DFT results

We ran GGA-PBEsol on Ga substituting for Si (4-fold site) in Si2CGe (P3m1) (1 in 18) and found that its a is 3.382 Å, its c-axis length is 6.051 Å and its atomic volume change ΔΩ/Ω$_0$ is -0.634 %.

We ran LDA on SnSi$_2$Ge$_3$ (P3m1) and found that its N(E) within ~0.4 eV of E$_F$ is 0.092 states/eV per atom.

We ran HSE06@PBE on a (11-20) slab of alpha-GeTe (R3m) (6.3 Å film) and found that its calculated bandgap is 1.05 eV. In experiments on bulk GeTe (R3m), the optical gap is 0.8 eV (crystalline, approximate absorption edge, probably Burstein-shifted above the true gap).

We ran MACE-MPA-0 (machine-learned potential) on a (010) slab of RuNiGe$_2$ (Pmc2$_1$) (6.2 Å film) and found that its surface formation energy is 2.11 J m⁻².

We ran PET-MAD-S 1.6 (machine-learned potential) on neutral Sb on the P site in In$_4$PAs$_2$Sb (Amm2) (32-atom cell, from the pure elements) and found that its E$_{form}$ is 0.21 eV.

We ran LDA on a (11-20) slab of Cr$_2$SbTe (P-6m2) (6.0 Å film) (remark: doubtful: it includes the strain energy of another functional's geometry) and found that its surface formation energy is 1.20 J m⁻².

When a neutral vacant Y site (site 2 of 2) in Y$_2$ScAlO$_6$ (R3) (40-atom cell) is calculated with r²SCAN+rVV10, the total spin magnetic moment of the cell is 3 Bohr magnetons and the largest on-site spin moment is 0.578 Bohr magnetons.

We ran GGA-PBEsol on Li$_2$PtF$_6$ (P4$_2$/mnm) and found that its a is 4.636 Å, its c-axis length is 9.166 Å, its crystallographic density D$_x$ is 5.444 g/cm³, its mean nearest-neighbour distance is 1.962 Å and its smallest interatomic separation is 1.949 Å. When Li2PtF6 (P42/mnm) is measured, a = 4.65, c = 9.14 Å (trirutile). When Li2PtF6 (Na2SnF6 type, P21/c) is measured, the density is 5.41 g/cm³ (X-ray).

We ran SCAN on a neutral vacant Na site in NaMgBO$_3$ (C2/c) (36-atom cell) (remark: doubtful: the moment doesn't fit the electron count, so bands are partly filled on this k-mesh) and found that its total spin magnetic moment of the cell is 0.778 Bohr magnetons and its largest on-site spin moment is 0.072 Bohr magnetons.

When a sheet of orthorhombic GeS (Pnma) (1 layer) is calculated with LDA (remark: doubtful), the direction-averaged hole mass m$_h$ (harmonic mean) is 0.378 m0.

When MoSSe (P6$_3$mc) is calculated with LDA (VWN), the direction-averaged hole mass m$_h$ (harmonic mean) is 0.790 m0.

When LiCaSb (P4/nmm) (under +1% of biaxial strain in the (001) plane (on the ordered crystal's own axes)) is calculated with GGA-PBEsol, the a is 4.525 Å and the c-axis length is 7.200 Å.